First-principles data

Formula  Space group  Functional  Result
C<sub>24</sub>H<sub>20</sub>Br<sub>2</sub>O<sub>6</sub>  P-1  r2SCAN+rVV10 shifted to the HSE06 gap  theoretical offset of the absorption onset above the band gap 0.16 eV; direct absorption edge (α = 10 μm⁻¹) 2.80 eV; α<sub>dir</sub>(589 nm) 0.00 per μm; ideal PCE at 0.5 μm absorber thickness (direct transitions only) 7.8 %
Co3MnTe4  P-43m  DFT-r2SCAN  stiffness coefficient c<sub>11</sub> 44.2 GPa; stiffness coefficient c<sub>12</sub> 17.9 GPa; stiffness coefficient c<sub>44</sub> 21.9 GPa
CaMo<sub>6</sub>Te<sub>6</sub>  P-6  r2SCAN+rVV10  bare plasma frequency ω<sub>pl</sub> 1.65 eV; root mean square (RMS) electron velocity on the Fermi surface 4.15 ×10⁵ m/s; resistivity–mean free path product (ρλ) 103 ×10⁻¹⁶ Ω m²; ω<sub>p</sub>,min 0.35 eV; Drude plasma energy (maximum over directions) 2.82 eV; figure of merit ρλ along the optimal transport axis 40.0 ×10⁻¹⁶ Ω m²
CaMgZnF6  P-31c  DFT-r2SCAN  Zn 3d electron count per atom (filled states) 10; occupied Zn 3d band center relative to the valence band maximum -2.46 eV; F 2p electron count per atom (filled states) 5.8; occupied F 2p band center relative to the valence band maximum -2.14 eV
Mg<sub>2</sub>ZrIn<sub>4</sub>  I4/mmm  DFT-r2SCAN  Zr 4d electron count per atom (filled states) 3.5; centroid of the occupied Zr 4d PDOS (E<sub>F</sub> = 0) -1.83 eV; In 5s electron count per atom (filled states) 1.3; centroid of the occupied In 5s PDOS (E<sub>F</sub> = 0) -5.82 eV; In 5p electron count per atom (filled states) 2.4; centroid of the occupied In 5p PDOS (E<sub>F</sub> = 0) -2.93 eV
RbCoC4O4  C2/c  DFT-r2SCAN  O 2p electron count per atom (filled states) 4.5; occupied O 2p band center relative to the valence band maximum -6.11 eV
CaZnSi  P63/mmc  DFT-r2SCAN  K<sub>0</sub> 60 GPa
TlVF<sub>2</sub>  R-3m  r2SCAN+U+rVV10  V–F nearest-neighbor distance 2.10 Å; Tl–F nearest-neighbor distance 3.11 Å
Nb<sub>4</sub>VGa<sub>3</sub>  I4/mcm  DFT-r2SCAN  Ga 4p electron count per atom (filled states) 2.4; centroid of the occupied Ga 4p PDOS (E<sub>F</sub> = 0) -2.61 eV
Hf<sub>6</sub>IrGa<sub>2</sub>  P-62m  DFT-r2SCAN  ⟨ε<sub>2</sub>^inter⟩ (800–2500 nm) 30
DyOs2  P63/mmc  DFT-r2SCAN  density of electronic states at ε<sub>F</sub> 1.00 per eV per atom
PdBiSb  P4/nmm  r2SCAN+rVV10  formation enthalpy -0.2 eV per atom